Simulation summary

When SrPtCl6 (R-3m) is calculated with r2SCAN+D3(BJ), the E_form is -1.47 eV per atom.

We ran HSE06 on Br3 Cs1 Ta1 (P6₃/mmc) and found that its computed energy gap is 0.00 eV.